{"formula": "bimolecular gas-phase exchange WOF4 + SiH2Cl2 → WH(O)F3 + SiHCl2F", "xc": "PW6B95-D3(BJ)//ωB97X-D3(BJ) (ωB97X-V for some structures)", "remark": "not checked against measurements", "activation enthalpy at 298 K (from separated reactants, singlet path) [kJ/mol]": 66.6}
{"formula": "diamond-cubic Ge", "case": "substitutional Hg, at the measured lattice, charge -1, spin 1/2, about Cs symmetry, nucleus: Ge with 4 Ge at 2.45 Å, 3.94 Å from the atom with the most spin, mean of 2 alike", "xc": "PBEsol on HSE06 geometries", "remark": "probably depends on the cell's size; sensitive to the k-mesh", "net spin on the atom (in its Voronoi cell) [electrons]": 0.027}
{"formula": "the aqueous cleavage of the Si-N bond of Si(OH)3-NHSiH3 (a cluster model of silicon nitride) by H3PO4", "case": "6 further explicit waters, etchant at 1 mol/L, associative path", "xc": "r2SCAN-D4/SMD//B3LYP-D4", "remark": "this method missed its lab check; ωB97M-V's Si-N barriers are far below those from measured etch rates", "Gibbs energy barrier at 25 °C (largest rise from the reactants or any minimum reached first) [kJ/mol]": 33.6, "log10 of the Eyring rate per bond in s⁻¹ (25 °C, 1 mol/L of etchant)": 6.9}
{"formula": "BH3* on Ru(10-15) bearing 2.4 pre-adsorbed N,N′-dimethylacetamidinate (Me-amd) ligands per nm²", "case": "1.69 nm² cell, Me-amd: N,N'-dimethylacetamidinate", "xc": "optB88-vdW//rev-vdW-DF2", "remark": "the same calculation in rev-vdW-DF2 missed its lab check on clean surfaces; the clean surface's cell may differ in width", "change in adsorption energy from the clean surface (positive if weaker) [eV]": 0.18}
{"formula": "wurtzite GaN", "sg": "P63mc", "case": "Ca on Ga's site next to Mn on Ga's site, charge +1, spin 1, about Cs symmetry, nucleus: Mn with 4 N at 1.73 to 1.83 Å, part of the defect and with the most spin", "xc": "r2SCAN on HSE06 geometries", "remark": "transition-metal guests' couplings missed their lab check; the orbital term is left out, and may be large", "isotropic ⁵⁵Mn hyperfine coupling a [MHz]": -55.6, "axial ⁵⁵Mn hyperfine coupling b (A∥ = a + 2b) [MHz]": 13.8}
{"formula": "diamond cubic Si", "sg": "Fd-3m", "case": "C on Si's site next to Pt on Si's site, in its lowest form at each charge", "xc": "DD-r2SCAN", "transition level above valence band (0/-1) [eV]": 0.91, "pressure coefficient of the transition level's height above the valence band (0/-1) [meV/GPa]": 2, "pressure coefficient of the transition level's depth below the conduction band (0/-1) [meV/GPa]": -19}
{"formula": "amorphous Ga-Zn-O with Ga:Zn = 1:1", "case": "Ga atom (bonded to 4 O at 1.82 to 1.88 Å) (the highest in coupling of 3 such), defect-free, quenched sample 4", "xc": "HSE06 on r2SCAN geometries", "remark": "such values missed their lab check; a learned potential made the glass", "quadrupole coupling C_Q of ⁷¹Ga [MHz]": 13.8}
{"formula": "reactant complex of the gas-phase oxidative addition Rh(acac) + HBr → RhH(acac)Br", "case": "triplet; acac: acetylacetonate", "xc": "ωB97M-V//ωB97X-D3(BJ)", "remark": "not checked against measurements; a ground state's spin is unsure", "enthalpy at 298 K relative to the separated reactants [kJ/mol]": -60.7}
{"formula": "the gas-phase dissociation SeMe(NEt2) → SeMe + NEt2", "xc": "r2SCAN-D4//ωB97X-D3(BJ)", "remark": "not checked against measurements", "bond dissociation energy at 0 K [eV]": 1.78}
{"formula": "amorphous Ga-Zn oxide (Ga:Zn = 5:1)", "case": "O atom (neighbours Ga at 1.83 Å (which has 4 O), Ga at 1.97 Å (4 O), Zn at 2.01 Å (4 O); H at 2.08 Å; 2.08 Å from the defect) at interstitial H (charge 0; as unbonded H; nearest metals Zn at 2.4 Å, Ga at 2.6 Å, Ga at 2.7 Å, Ga at 2.7 Å and Ga at 2.8 Å)", "xc": "HSE06 on r2SCAN geometries", "remark": "a learned potential made the glass; this form is never the stable one in HSE06", "isotropic ¹⁷O hyperfine coupling [MHz]": -65.0, "principal ¹⁷O hyperfine value (smallest in size) [MHz]": -45.0, "principal ¹⁷O hyperfine value (middle in size) [MHz]": -46.0, "principal ¹⁷O hyperfine value (largest in size) [MHz]": -104}
{"formula": "(111)-oriented TiN with one NH on every N site of the next growth layer", "case": "O atom (bonded to O, and to Ti of the surface; one of 2 alike) of intact adsorbed O3, coverage 1.08 per nm²", "xc": "r2SCAN ΔSCF on r2SCAN+rVV10 geometries", "remark": "not checked against measurements; an idealized termination; at best metastable, as a reacted form is lower; a bond of the surface opens", "core-level O 1s binding-energy shift (relative to O bonded to O in gaseous O3, after adding the adsorbate-free surface's work function) [eV]": -8.07, "initial-state part of the O 1s shift (relative to O bonded to O in gaseous O3, after adding the adsorbate-free surface's work function) [eV]": -4.07, "final-state (screening) part of the O 1s shift (relative to O bonded to O in gaseous O3, after adding the adsorbate-free surface's work function) [eV]": -4.00}
{"formula": "As-vacancy defect near the interface of pseudomorphically strained In0.5Al0.5As on In0.5Ga0.5As(001)", "case": "5.1 Å into the In0.5Al0.5As from interface 1, at a site bonded to 2 Al + 2 In", "xc": "HISS", "remark": "one site in one model; the defect moves or rebonds away from this site; includes a wider rearrangement of the stack; not converged with the cell's size; the same calculation in HSE06 missed its lab check", "effective correlation energy U (charge -2) [eV]": -0.19}
{"formula": "silanol-terminated SiO2 (α-cristobalite, (101) face) with 4.9 single ≡Si–OH sites per nm²", "case": "Si atom (in C6H15O6Si; bonded to 3 O, and to O of the surface) of the adsorbed product of the step O-Si(OEt)3* + O3 → O-Si(OEt)2(OCHMe-OOOH)* (earlier: Si(OEt)4 binds at O-H and loses OEt as EtOH), coverage 0.61 per nm²", "xc": "PBEsol ΔSCF on r2SCAN+rVV10 geometries", "remark": "not checked against measurements; the product may have lower forms", "core-level Si 2p3/2 binding-energy shift (relative to Si bonded to 4 O in gaseous Si(OEt)4) [eV]": 1.12}
{"formula": "TaN(100) (cubic, clean, distorted)", "case": "surface N atom (bonded to 5 Ta, and to Si of the adsorbate; 0.6 Å below the adsorbate-free surface's top heavy atom) beside intact adsorbed SiH3(NiPr2), coverage 0.65 per nm²", "xc": "PBEsol ΔSCF on r2SCAN+rVV10 geometries", "remark": "its lab check passed, but had no case like this; the thin slab distorts; the surface is metastable, as it has a lower form; the slab is probably too thin, so it may be 0.4 eV off; at best metastable, as a reacted form is lower", "core-level N 1s binding energy (from the Fermi level, calibrated to one measured line) [eV]": 398.06, "core-level N 1s binding-energy shift (relative to the substrate's own line) [eV]": -0.57}
{"formula": "amorphous Ga-Zn-O with Ga:Zn = 1:5", "case": "Zn atom (neighbours O at 1.92, 1.96 and 2.02 Å; nearest metal Zn at 2.76 Å; 4.76 Å from the defect) with the most spin in its sphere at an O vacancy holding one H (charge 0; as H on metal; the missing O was bonded to 4 Zn; nearest metals Zn at 1.8 Å, Zn at 1.9 Å, Zn at 2.1 Å, Zn at 2.4 Å and Zn at 3.6 Å)", "xc": "HSE06 on r2SCAN geometries", "remark": "a learned potential made the glass; this form is never the stable one in HSE06", "net s spin on the atom (in its PAW sphere) [electrons]": 0.095, "net p spin on the atom (in its PAW sphere) [electrons]": 0.069, "net d spin on the atom (in its PAW sphere) [electrons]": -0.001}
{"formula": "gaseous TiF(NH3)", "case": "name: amminefluorotitanium", "xc": "binary-encounter-Bethe (BEB) theory on G0W0 levels//ωB97X-D3(BJ)", "remark": "not checked against measurements; a ground state's spin is unsure", "peak total electron-impact ionization cross section [Å²]": 10.1, "electron energy at the peak of the ionization cross section [eV]": 78}
{"formula": "bare Mo(110)", "case": "W atom (in Cl3OW; bonded to O and 3 Cl, and to 2 Mo of the surface) of reacted WOCl4 (split into Cl3OW (on Mo) and Cl (on Mo)), coverage 0.89 per nm²", "xc": "r2SCAN ΔSCF on r2SCAN+rVV10 geometries", "remark": "its lab check passed, but had no case like this; its calibration, in a metal, may not carry over; other products may be lower; less sure for a transition metal in a compound", "core-level W 4f7/2 binding energy (from the Fermi level, calibrated to one measured line) [eV]": 32.06}
{"formula": "regular As-As bond near the Al2O3/As-terminated GaAs(001) interface", "case": "1.0 Å into the GaAs from interface 1, the upper As-terminated (001) face of GaAs against Al2O3, total charge 0, reaction: As-As + NH3 → As-NH2 + H-As", "xc": "r2SCAN + transition-state theory with a kT/h prefactor", "remark": "one path at one site in one model; not checked against measurements", "log10 of the zero-point-corrected forward rate per second (at 125 °C)": -10.3, "log10 of the zero-point-corrected forward rate per second (at 400 °C)": -0.6}
{"formula": "interstitial Bi impurity in hydrogenated silicon nitride dielectric (amorphous SiN:H, [H] = 20 at.%)", "case": "charge +3, Fermi level at mid-gap, mean over cells' lowest sites", "xc": "r2SCAN", "remark": "not checked against measurements; the glass is a bond-switching model; the guest binds to a flaw of the glass in some cells", "solution energy (against bulk Bi) [eV]": 5.58, "solution energy (against a free Bi atom) [eV]": 3.30}
{"formula": "β-Ga2O3", "case": "Ga-site K, charge -1, spin 1/2, on the Ga site with 6 O at a mean 2.00 Å, about C1 symmetry, nucleus: Ga with 6 O at 1.95 to 2.08 Å, 2.08 Å from the atom with the most spin", "xc": "r2SCAN on HSE06 geometries", "remark": "this charge is never the stable one; the isotropic part lacks core polarization; in a test radical the isotropic part was over 25% off the all-electron value", "isotropic ⁶⁹Ga hyperfine coupling a [MHz]": -33.4, "axial ⁶⁹Ga hyperfine coupling b (A∥ = a + 2b) [MHz]": -0.56}
{"formula": "amorphous In-Ga-O with In:Ga = 2:1", "case": "O atom (bonded to 3 In at 2.07 to 2.12 Å), defect-free, quenched sample 7", "xc": "HSE06 on r2SCAN geometries", "remark": "such values missed their lab check; a learned potential made the glass; the sign means little, as η is near 1", "quadrupole coupling C_Q of ¹⁷O [MHz]": 4.07}
{"formula": "1T-HfS2", "sg": "P-3m1", "case": "Ba on Hf's site", "xc": "DD-RSH-CAM", "distance from the Ba atom to its nearest neighbour, S (charge +2) [Å]": 3.08, "displacement of the Ba atom from the lattice site (charge +2) [Å]": 2.00, "distance from the Ba atom to its nearest neighbour, S (charge 0) [Å]": 2.87, "displacement of the Ba atom from the lattice site (charge 0) [Å]": 1.78, "distance from the Ba atom to its nearest neighbour, S (charge -2) [Å]": 2.76, "displacement of the Ba atom from the lattice site (charge -2) [Å]": 1.32}
{"formula": "clean MgO(100) surface", "case": "F atom (in C4F5; bonded to C, and to Mg of the surface; one of 2 alike) of reacted hexafluorobutadiene (split into C4F5 (on Mg and O) and F (on Mg)), coverage 0.71 per nm²", "xc": "r2SCAN ΔSCF on r2SCAN+rVV10 geometries", "remark": "its lab check passed, but had no case like this; other products may be lower", "core-level F 1s binding energy (from the vacuum level of the adsorbate-free surface, calibrated to one measured line) [eV]": 691.43}
{"formula": "4H-SiC", "case": "Si-site Au, 4H polytype, charge -1, spin 1, on the hexagonal site of Si, about Cs symmetry, nucleus: C with 3 Si at 1.82 to 1.85 Å and 1 Au at 2.13 Å, 2.13 Å from the atom with the most spin", "xc": "PBEsol on HSE06 geometries", "remark": "the ground state is unsure", "isotropic ¹³C hyperfine coupling a [MHz]": 10.8, "axial ¹³C hyperfine coupling b (A∥ = a + 2b) [MHz]": 11.3, "net spin on the atom (in its Voronoi cell) [electrons]": 0.275}